With r2SCAN+rVV10//rev-vdW-DF2, we obtain for the bond-breaking step that turns adsorbed CH₃CH(CH₂)CH₃ into adsorbed CH₃CH(CH₂)CH₂ plus hydrogen adatom on Al/Ir-terminated IrAl(110) (remark: not checked against measurements) a reaction energy for separately adsorbed reactants and products of -0.33 eV.